Relaxed structures from a DFT study of interstitial Li at the Si core of the Frank partial of vacancy type in SiC (P63mc)

They can include metastable forms and reference structures, such as a clean host or a free molecule. Learned potentials proposed many of the starting structures, and made any amorphous part.

The defect in the dipole's cell (C360LiSi360, charge +2, net moment 1 μB), relaxed in r2SCAN:
721
Lattice="15.9459 -19.0004 0.0069 16.0182 19.0004 0.1043 0 0 12.3107" pbc="T T T"
Si 19.471 -8.436 0.048
C 21.251 -8.997 0.051
C 14.194 -6.488 0.051
C 19.478 -6.548 0.072
Si 15.98 -5.931 0.069
Si 21.23 -5.87 0.073
C 16.028 -4.06 0.106
C 21.245 -4.003 0.094
C 10.708 -3.707 0.072
Si 17.79 -3.439 0.111
Si 12.549 -3.339 0.106
Si 21.34 -0.916 0.146
C 8.991 2.872 0.117
Si 21.247 3.992 0.146
C 10.69 5.609 0.116
Si 7.116 5.75 0.065
C 16.011 5.931 0.124
C 21.276 5.85 0.106
Si 12.461 6.379 0.119
Si 17.772 6.572 0.115
C 7.127 7.655 0.064
C 12.469 8.256 0.096
C 17.769 8.464 0.091
Si 10.661 8.683 0.086
Si 15.993 9.078 0.091
C 10.663 10.566 0.065
C 17.87 -1.566 0.151
C 12.689 -1.511 0.19
Si 10.986 -0.87 0.249
Si 16.131 -0.935 0.162
C 16.125 0.93 0.194
Si 14.392 1.552 0.208
Si 19.534 1.552 0.222
C 14.295 3.411 0.163
C 19.493 3.421 0.157
Si 10.74 3.756 0.153
Si 16.034 4.058 0.154
C 11.046 0.917 0.294
C 21.272 0.913 0.302
Si 9.238 1.047 0.398
Si 6.332 0.248 1.221
C 4.491 -0.355 1.348
C 7.997 -3.324 1.401
C 2.629 -2.901 1.442
Si 4.456 -2.309 1.417
Si 0.792 0.328 1.425
C 25.264 0.445 1.365
Si 27.214 0.579 1.443
C 16.783 -16.751 1.468
C 18.617 -14.199 1.518
C 13.234 -14.035 1.499
Si 15.033 -13.484 1.511
Si 20.404 -13.515 1.546
C 15.042 -11.569 1.542
C 9.731 -11.098 1.517
Si 13.286 -10.821 1.535
C 7.945 -8.387 1.5
Si 11.514 -8.148 1.538
C 6.164 -5.676 1.475
Si 7.97 -5.233 1.459
Si 24.17 -1.105 1.513
C 30.893 -0.306 1.536
C 6.349 2.288 1.475
Si 2.663 2.883 1.468
C 20.401 -11.588 1.573
Si 18.606 -10.995 1.561
C 18.597 -9.097 1.581
C 13.265 -8.93 1.555
C 23.924 -8.745 1.6
Si 16.828 -8.457 1.577
Si 22.116 -8.307 1.595
C 16.842 -6.568 1.605
C 22.115 -6.438 1.61
C 11.519 -6.265 1.557
Si 18.606 -5.939 1.614
Si 13.339 -5.833 1.592
Si 23.86 -5.717 1.599
C 18.642 -4.066 1.643
C 13.396 -3.983 1.64
C 23.831 -3.89 1.596
Si 20.389 -3.408 1.642
Si 9.813 -3.02 1.614
Si 25.478 -3.001 1.566
C 29.123 -2.941 1.557
C 27.369 2.533 1.557
Si 29.196 3.036 1.572
Si 8.036 3.317 1.629
Si 23.876 3.804 1.575
C 8.029 5.221 1.617
C 23.933 5.647 1.588
Si 25.754 6.007 1.599
Si 9.779 6.102 1.646
Si 20.415 6.509 1.643
C 9.797 7.984 1.628
Si 7.982 8.376 1.605
C 15.124 8.424 1.634
C 20.418 8.39 1.621
Si 23.994 8.723 1.607
Si 13.331 8.943 1.631
Si 18.656 9.077 1.625
C 13.319 10.844 1.607
C 18.642 10.976 1.606
Si 11.511 11.298 1.602
Si 22.202 11.412 1.601
Si 16.859 11.632 1.603
C 11.495 13.221 1.59
C 16.842 13.556 1.582
Si 13.225 14.076 1.577
Si 18.64 14.172 1.575
Si 14.985 16.754 1.55
Si 15.181 -3.419 1.651
C 15.276 -1.554 1.7
C 20.484 -1.547 1.682
Si 13.552 -0.915 1.727
Si 18.724 -0.938 1.694
Si 16.957 1.563 1.732
C 11.681 3.323 1.705
C 16.896 3.439 1.696
C 22.093 3.358 1.689
Si 13.415 3.994 1.697
Si 18.641 4.057 1.691
C 13.373 5.843 1.663
C 18.641 5.931 1.658
Si 15.128 6.538 1.658
C 9.934 -1.181 1.819
C 13.569 0.927 1.757
C 18.694 0.926 1.751
Si 11.835 1.512 1.808
Si 22.154 1.516 1.877
C 8.763 -0.102 2.064
C 7.302 -0.57 2.578
Si 24.461 1.291 2.83
Si 7.178 -2.524 2.895
Si 3.561 0.311 2.919
C 14.041 -16.69 3.004
Si 15.877 -16.093 3.013
C 15.914 -14.171 3.046
Si 12.384 -13.293 3.043
Si 8.847 -7.852 3.039
C 8.833 -5.952 3.016
Si 5.312 -4.953 3.006
C 5.345 -3.003 2.966
C 1.719 -0.323 2.954
C 28.053 -0.257 3.044
C 3.586 2.24 2.998
Si 5.399 2.915 3.024
Si 17.713 -13.553 3.061
C 17.717 -11.636 3.093
C 12.384 -11.383 3.07
Si 15.942 -10.968 3.086
Si 21.263 -10.884 3.121
Si 10.637 -10.568 3.06
C 15.935 -9.073 3.109
C 21.251 -8.996 3.129
C 10.6 -8.677 3.07
Si 14.178 -8.366 3.101
Si 19.471 -8.436 3.126
Si 24.798 -8.041 3.14
C 14.194 -6.488 3.129
C 19.478 -6.548 3.15
C 24.798 -6.164 3.138
Si 15.98 -5.931 3.147
Si 10.661 -5.576 3.096
Si 26.519 -5.271 3.134
C 10.708 -3.707 3.149
Si 22.978 -3.321 3.138
C 26.489 -3.306 3.126
Si 28.217 -2.381 3.102
C 23.142 -1.421 3.114
Li 26.078 -1.033 3.063
Si 29.974 0.362 3.073
C 24.699 3.096 3.095
Si 26.543 3.334 3.11
C 5.383 4.872 3.078
C 26.603 5.248 3.134
Si 7.116 5.751 3.142
Si 23.074 6.331 3.139
C 7.127 7.655 3.141
C 23.077 8.204 3.145
C 10.662 10.566 3.142
C 21.304 10.846 3.143
C 15.976 10.982 3.146
Si 14.177 11.549 3.142
Si 19.538 11.584 3.141
C 14.15 13.493 3.122
C 19.528 13.507 3.119
Si 15.933 14.186 3.117
C 15.907 16.118 3.095
Si 17.732 16.75 3.084
Si 21.231 -5.869 3.153
C 16.028 -4.06 3.184
C 21.247 -4.001 3.173
Si 17.791 -3.439 3.189
Si 12.549 -3.339 3.184
C 17.87 -1.566 3.229
Si 16.131 -0.935 3.241
Si 21.339 -0.914 3.228
C 8.991 2.873 3.195
C 14.295 3.411 3.241
C 19.493 3.422 3.234
Si 10.74 3.756 3.231
Si 21.247 3.991 3.225
Si 16.034 4.058 3.231
C 10.69 5.609 3.193
C 16.011 5.931 3.201
C 21.277 5.85 3.184
Si 12.461 6.379 3.197
Si 17.772 6.572 3.193
C 12.468 8.256 3.174
C 17.769 8.464 3.168
Si 10.66 8.683 3.164
Si 21.321 8.955 3.155
Si 15.993 9.078 3.168
C 12.689 -1.511 3.268
Si 10.986 -0.87 3.326
C 16.126 0.93 3.272
Si 14.393 1.552 3.286
Si 19.533 1.553 3.3
C 11.046 0.917 3.372
C 21.271 0.914 3.379
Si 9.238 1.047 3.475
Si 6.332 0.248 4.298
C 4.491 -0.356 4.426
C 25.265 0.442 4.417
C 16.783 -16.751 4.546
Si 7.97 -5.233 4.537
C 7.997 -3.324 4.479
C 2.629 -2.901 4.521
Si 4.456 -2.309 4.495
Si 0.792 0.328 4.503
Si 2.663 2.883 4.546
C 18.618 -14.199 4.596
C 13.234 -14.035 4.577
Si 15.033 -13.484 4.59
Si 20.404 -13.515 4.624
C 15.042 -11.569 4.62
C 9.731 -11.098 4.595
Si 18.606 -10.995 4.639
Si 13.286 -10.821 4.613
C 13.265 -8.93 4.632
C 7.945 -8.387 4.577
Si 11.514 -8.148 4.616
C 11.519 -6.265 4.635
C 6.164 -5.676 4.553
C 30.894 -0.306 4.615
Si 27.223 0.581 4.598
C 6.349 2.288 4.552
C 27.369 2.534 4.643
Si 14.985 16.754 4.635
C 20.401 -11.588 4.651
C 18.597 -9.097 4.658
C 23.924 -8.745 4.677
Si 16.828 -8.457 4.655
Si 22.116 -8.307 4.673
C 16.842 -6.568 4.682
C 22.115 -6.437 4.688
Si 18.607 -5.939 4.692
Si 13.339 -5.834 4.67
Si 23.861 -5.716 4.68
C 18.642 -4.065 4.721
C 13.396 -3.983 4.718
C 23.834 -3.89 4.677
Si 15.181 -3.419 4.729
Si 20.389 -3.407 4.722
Si 9.813 -3.02 4.692
Si 25.48 -2.992 4.692
C 29.123 -2.942 4.653
Si 24.17 -1.103 4.653
Si 29.197 3.037 4.654
Si 8.036 3.317 4.707
Si 23.876 3.804 4.656
C 8.029 5.221 4.694
C 23.933 5.646 4.666
C 13.373 5.843 4.74
C 18.642 5.931 4.736
Si 25.753 6.006 4.679
Si 9.778 6.102 4.724
Si 15.128 6.538 4.736
Si 20.415 6.509 4.721
C 9.797 7.984 4.705
Si 7.982 8.376 4.682
C 15.124 8.424 4.712
C 20.418 8.39 4.698
Si 23.994 8.723 4.685
Si 13.331 8.943 4.709
Si 18.656 9.077 4.702
C 13.319 10.844 4.685
C 18.642 10.976 4.683
Si 11.511 11.298 4.678
Si 22.202 11.412 4.679
Si 16.859 11.632 4.681
C 11.495 13.221 4.665
C 16.842 13.556 4.66
Si 13.225 14.076 4.662
Si 18.64 14.172 4.653
C 15.276 -1.554 4.777
C 20.486 -1.546 4.764
Si 13.552 -0.915 4.804
Si 18.725 -0.938 4.773
C 13.569 0.927 4.835
C 18.696 0.927 4.83
Si 16.959 1.563 4.811
C 11.681 3.323 4.782
C 16.896 3.439 4.774
C 22.094 3.356 4.767
Si 13.415 3.994 4.774
Si 18.642 4.057 4.769
C 9.934 -1.181 4.896
Si 11.835 1.512 4.886
Si 22.161 1.513 4.954
C 8.763 -0.102 5.142
C 7.302 -0.57 5.655
Si 24.483 1.269 5.911
C 5.345 -3.003 6.043
Si 7.178 -2.524 5.972
C 1.719 -0.323 6.032
Si 3.561 0.311 5.997
C 14.044 -16.688 6.082
Si 15.876 -16.093 6.091
C 15.914 -14.171 6.124
Si 17.713 -13.553 6.139
Si 12.383 -13.294 6.122
C 12.383 -11.383 6.148
Si 10.637 -10.568 6.137
C 10.6 -8.677 6.148
Si 8.847 -7.852 6.116
C 8.833 -5.952 6.094
Si 5.312 -4.953 6.084
C 28.072 -0.259 6.125
C 3.586 2.24 6.076
Si 5.399 2.915 6.101
C 17.717 -11.636 6.17
Si 15.942 -10.968 6.164
Si 21.263 -10.884 6.198
C 15.935 -9.074 6.186
C 21.251 -8.997 6.207
Si 14.178 -8.366 6.179
Si 19.471 -8.436 6.204
Si 24.798 -8.042 6.218
C 14.194 -6.488 6.206
C 19.478 -6.548 6.228
C 24.799 -6.169 6.216
Si 15.98 -5.931 6.225
Si 21.231 -5.87 6.231
Si 10.661 -5.576 6.174
Si 26.521 -5.273 6.215
C 10.708 -3.707 6.227
Si 22.979 -3.327 6.224
C 26.492 -3.336 6.209
Si 28.162 -2.333 6.181
C 23.14 -1.43 6.207
Si 29.972 0.363 6.155
C 24.699 3.086 6.168
Si 26.543 3.334 6.196
C 5.383 4.872 6.155
C 26.601 5.248 6.213
Si 7.116 5.751 6.22
Si 23.074 6.33 6.217
C 7.127 7.655 6.219
C 23.077 8.204 6.222
C 17.769 8.464 6.246
Si 10.661 8.683 6.242
Si 21.321 8.955 6.233
Si 15.993 9.078 6.246
C 10.663 10.566 6.22
C 21.304 10.846 6.22
C 15.975 10.982 6.224
Si 14.177 11.55 6.221
Si 19.538 11.584 6.218
C 14.15 13.492 6.202
C 19.528 13.507 6.196
Si 15.932 14.186 6.196
C 15.907 16.118 6.175
Si 17.731 16.75 6.162
C 16.028 -4.06 6.262
C 21.246 -4.003 6.252
Si 17.791 -3.439 6.267
Si 12.549 -3.339 6.261
C 17.87 -1.566 6.307
C 12.689 -1.511 6.345
Si 16.131 -0.935 6.318
Si 21.343 -0.915 6.312
C 8.991 2.872 6.272
C 14.295 3.411 6.318
C 19.493 3.421 6.312
Si 10.74 3.756 6.309
Si 21.248 3.991 6.302
Si 16.035 4.058 6.309
C 10.69 5.609 6.271
C 21.277 5.85 6.261
C 16.011 5.931 6.279
Si 12.461 6.379 6.274
Si 17.772 6.572 6.271
C 12.469 8.256 6.252
Si 10.986 -0.87 6.404
C 11.046 0.917 6.45
C 16.126 0.93 6.35
Si 14.393 1.552 6.364
Si 19.539 1.552 6.378
C 21.279 0.914 6.458
Si 9.238 1.047 6.553
Si 6.332 0.248 7.376
C 4.491 -0.356 7.504
C 25.261 0.456 7.5
C 16.784 -16.751 7.624
C 6.164 -5.676 7.63
Si 7.97 -5.233 7.614
C 7.997 -3.324 7.556
C 2.629 -2.901 7.599
Si 4.456 -2.309 7.572
Si 0.791 0.327 7.581
Si 27.189 0.537 7.642
C 6.349 2.288 7.63
Si 2.662 2.883 7.624
C 18.618 -14.199 7.674
C 13.233 -14.037 7.655
Si 15.032 -13.485 7.667
Si 20.404 -13.515 7.701
C 15.041 -11.569 7.697
C 20.401 -11.588 7.728
C 9.731 -11.098 7.673
Si 18.606 -10.995 7.716
Si 13.286 -10.821 7.691
C 18.597 -9.097 7.736
C 13.265 -8.93 7.71
Si 16.828 -8.457 7.732
C 7.945 -8.387 7.655
Si 11.514 -8.148 7.694
C 11.519 -6.265 7.713
Si 13.339 -5.834 7.748
C 29.11 -2.931 7.721
Si 24.227 -1.106 7.705
C 30.897 -0.304 7.694
C 27.366 2.522 7.718
Si 29.19 3.031 7.731
Si 23.876 3.8 7.733
C 23.934 5.644 7.742
C 11.497 13.214 7.744
C 16.842 13.556 7.738
Si 13.219 14.086 7.736
Si 18.64 14.172 7.731
Si 14.975 16.756 7.71
C 23.924 -8.747 7.755
Si 22.117 -8.307 7.751
C 16.842 -6.568 7.76
C 22.116 -6.439 7.766
Si 18.607 -5.939 7.77
Si 23.863 -5.716 7.758
C 18.642 -4.065 7.799
C 13.396 -3.983 7.796
C 23.843 -3.894 7.755
Si 15.181 -3.419 7.806
Si 20.389 -3.408 7.8
Si 9.813 -3.02 7.769
Si 25.494 -2.979 7.753
C 20.485 -1.546 7.842
Si 8.036 3.317 7.785
C 22.093 3.358 7.845
Si 18.642 4.056 7.847
C 8.029 5.221 7.772
C 13.373 5.843 7.818
C 18.642 5.931 7.813
Si 25.753 6.006 7.757
Si 9.779 6.102 7.801
Si 15.128 6.538 7.814
Si 20.415 6.508 7.798
C 9.797 7.983 7.783
Si 7.982 8.375 7.76
C 15.124 8.423 7.789
C 20.418 8.39 7.776
Si 23.994 8.723 7.763
Si 13.331 8.942 7.787
Si 18.656 9.077 7.78
C 13.32 10.842 7.763
C 18.642 10.976 7.761
Si 11.512 11.297 7.757
Si 22.202 11.412 7.756
Si 16.859 11.632 7.759
C 15.275 -1.554 7.855
Si 13.552 -0.915 7.882
Si 18.726 -0.938 7.851
C 13.569 0.927 7.913
C 18.697 0.927 7.907
Si 16.96 1.563 7.888
C 11.681 3.323 7.86
C 16.897 3.439 7.851
Si 13.415 3.993 7.852
C 9.934 -1.181 7.974
Si 11.835 1.512 7.964
Si 22.165 1.514 8.038
C 8.763 -0.102 8.22
C 7.302 -0.57 8.733
Si 7.178 -2.524 9.05
Si 24.477 1.277 8.985
C 5.345 -3.003 9.121
C 1.72 -0.323 9.11
Si 3.56 0.31 9.075
C 14.042 -16.69 9.159
Si 15.874 -16.094 9.168
C 15.914 -14.171 9.201
Si 17.712 -13.553 9.216
Si 12.382 -13.295 9.198
C 17.717 -11.636 9.248
C 12.383 -11.383 9.225
Si 15.942 -10.968 9.242
Si 10.637 -10.568 9.215
C 10.6 -8.677 9.226
Si 8.847 -7.852 9.194
C 8.833 -5.952 9.172
Si 5.312 -4.953 9.162
C 28.061 -0.269 9.195
Si 29.964 0.36 9.228
C 3.586 2.239 9.154
Si 5.399 2.915 9.179
C 24.699 3.092 9.249
C 5.383 4.872 9.233
Si 17.729 16.75 9.239
Si 21.263 -10.884 9.276
C 15.935 -9.074 9.264
C 21.251 -8.997 9.284
Si 14.178 -8.366 9.256
Si 19.471 -8.436 9.282
Si 24.798 -8.043 9.296
C 14.194 -6.488 9.284
C 19.479 -6.548 9.305
C 24.8 -6.171 9.294
Si 15.98 -5.931 9.302
Si 21.232 -5.869 9.308
Si 10.661 -5.576 9.252
Si 26.521 -5.272 9.289
C 16.027 -4.06 9.339
C 21.249 -4.002 9.328
C 10.708 -3.707 9.305
Si 17.79 -3.439 9.344
Si 12.549 -3.339 9.339
Si 22.985 -3.321 9.292
C 26.494 -3.339 9.283
Si 28.158 -2.332 9.255
C 23.15 -1.423 9.266
Si 26.544 3.33 9.266
C 26.602 5.248 9.29
C 10.69 5.609 9.349
Si 7.116 5.75 9.298
C 21.277 5.85 9.339
Si 23.074 6.329 9.294
Si 17.772 6.572 9.348
C 7.127 7.655 9.297
C 23.077 8.203 9.3
C 12.469 8.255 9.33
C 17.769 8.464 9.324
Si 10.661 8.682 9.319
Si 21.321 8.955 9.311
Si 15.993 9.078 9.324
C 10.664 10.564 9.298
C 21.304 10.846 9.298
C 15.975 10.982 9.302
Si 14.176 11.551 9.297
Si 19.539 11.584 9.296
C 14.148 13.495 9.278
C 19.529 13.507 9.274
Si 15.93 14.187 9.273
C 15.904 16.118 9.251
C 17.869 -1.566 9.384
C 12.689 -1.511 9.423
Si 16.131 -0.935 9.396
Si 21.352 -0.915 9.384
C 16.126 0.93 9.427
Si 14.393 1.552 9.441
C 8.991 2.872 9.35
C 14.295 3.411 9.396
C 19.493 3.421 9.39
Si 10.74 3.756 9.386
Si 21.248 3.99 9.38
Si 16.035 4.058 9.387
C 16.011 5.93 9.356
Si 12.461 6.378 9.352
Si 10.985 -0.87 9.481
C 11.046 0.917 9.527
C 21.276 0.914 9.538
Si 19.538 1.552 9.456
Si 9.238 1.047 9.63
Si 6.332 0.248 10.454
C 7.997 -3.324 10.634
Si 4.456 -2.309 10.65
C 4.491 -0.356 10.582
C 25.259 0.458 10.579
C 16.783 -16.751 10.701
C 13.233 -14.037 10.732
Si 15.032 -13.485 10.744
C 7.945 -8.387 10.733
C 6.164 -5.676 10.708
Si 7.97 -5.233 10.692
C 2.629 -2.901 10.675
Si 0.791 0.327 10.657
Si 27.188 0.537 10.705
C 6.349 2.288 10.708
Si 2.662 2.882 10.701
C 18.618 -14.199 10.751
Si 20.404 -13.515 10.779
C 15.042 -11.569 10.775
C 20.401 -11.588 10.806
C 9.731 -11.098 10.75
Si 18.606 -10.995 10.794
Si 13.286 -10.821 10.768
C 18.597 -9.097 10.814
C 13.265 -8.93 10.788
C 23.924 -8.747 10.833
Si 16.828 -8.457 10.81
Si 22.117 -8.307 10.828
Si 11.514 -8.148 10.771
C 16.842 -6.568 10.837
C 22.116 -6.439 10.843
C 11.519 -6.265 10.79
Si 18.607 -5.939 10.847
Si 13.339 -5.834 10.825
Si 23.863 -5.716 10.832
C 23.842 -3.894 10.83
Si 9.813 -3.02 10.847
Si 25.493 -2.979 10.819
C 29.11 -2.931 10.799
Si 24.227 -1.105 10.764
C 30.896 -0.305 10.769
C 27.366 2.523 10.793
Si 29.189 3.031 10.806
Si 23.877 3.8 10.81
C 8.029 5.22 10.85
C 23.934 5.644 10.821
Si 25.754 6.006 10.832
Si 7.982 8.375 10.838
Si 23.994 8.723 10.84
C 13.32 10.842 10.84
C 18.642 10.976 10.839
Si 11.512 11.296 10.834
Si 22.202 11.412 10.834
Si 16.859 11.632 10.836
C 11.497 13.214 10.821
C 16.842 13.556 10.815
Si 13.219 14.086 10.813
Si 18.64 14.172 10.808
Si 14.975 16.756 10.786
C 18.642 -4.066 10.876
C 13.396 -3.983 10.873
Si 15.181 -3.419 10.884
Si 20.389 -3.408 10.873
C 15.275 -1.554 10.933
C 20.483 -1.547 10.914
Si 18.725 -0.938 10.926
Si 8.036 3.317 10.862
C 11.681 3.323 10.938
C 16.896 3.439 10.929
C 22.093 3.357 10.923
Si 13.415 3.994 10.93
Si 18.642 4.057 10.924
C 13.373 5.843 10.896
C 18.641 5.931 10.891
Si 9.779 6.102 10.879
Si 15.128 6.538 10.891
Si 20.415 6.509 10.876
C 9.797 7.983 10.861
C 15.124 8.423 10.867
C 20.418 8.39 10.854
Si 13.331 8.942 10.864
Si 18.656 9.077 10.858
Si 13.552 -0.915 10.96
C 13.569 0.927 10.99
C 18.695 0.926 10.984
Si 11.835 1.512 11.041
Si 16.958 1.563 10.965
C 9.934 -1.181 11.052
Si 22.162 1.514 11.115
C 8.763 -0.102 11.297
C 7.302 -0.57 11.811
Si 7.178 -2.524 12.127
Si 24.476 1.274 12.061
C 14.043 -16.689 12.236
Si 15.876 -16.093 12.245
C 8.833 -5.952 12.249
Si 5.312 -4.953 12.239
C 5.345 -3.003 12.199
C 1.719 -0.323 12.187
Si 3.56 0.311 12.152
C 3.586 2.24 12.231
C 15.914 -14.171 12.279
Si 17.712 -13.553 12.294
Si 12.383 -13.294 12.275
C 17.717 -11.636 12.325
C 12.384 -11.383 12.303
Si 15.942 -10.968 12.319
Si 10.637 -10.568 12.292
C 15.935 -9.074 12.341
C 10.6 -8.677 12.303
Si 14.178 -8.366 12.334
Si 8.847 -7.852 12.272
Si 10.661 -5.576 12.329
Si 28.161 -2.333 12.33
C 23.138 -1.428 12.327
C 28.068 -0.261 12.266
Si 29.97 0.362 12.301
Si 5.399 2.915 12.257
C 24.701 3.088 12.33
Si 26.543 3.335 12.337
C 5.383 4.872 12.31
Si 15.932 14.186 12.349
C 15.907 16.118 12.326
Si 17.731 16.75 12.316
Si 21.263 -10.884 12.353
Si 24.798 -8.042 12.373
C 24.799 -6.168 12.372
Si 26.521 -5.275 12.363
Si 22.977 -3.326 12.36
C 26.492 -3.337 12.356
C 26.602 5.25 12.367
Si 23.074 6.33 12.371
C 23.077 8.204 12.378
Si 21.321 8.955 12.388
C 21.304 10.846 12.376
C 15.975 10.982 12.379
Si 14.177 11.549 12.373
Si 19.538 11.584 12.374
C 14.15 13.492 12.353
C 19.528 13.507 12.351
